DFT results

cubic SrTiO3 in Pm-3m by PBEsol (remark: doubtful) → hole mass (harmonic mean over directions) 1.140 m_e
HfGeSi2O8 in Pmm2, 2 + 2 superlattice by PBEsol → hole mass (harmonic mean over directions) 1.562 m_e